Simulation summary

Task: estimate the PET-OMat-S (machine-learned potential) result for MgBe3SeTe3 (R3m, no. 160) (-1.6% uniaxial strain parallel to [0001]).
Answer: energy relative to the unstrained cell 2.164 meV/atom and uniaxial stress, positive in tension -1.774 GPa